Simulation summary

1. monoclinic ordered GeAs₀.₅P₀.₅ in Cm: PBE0@PBE calculated E_gap 1.1 eV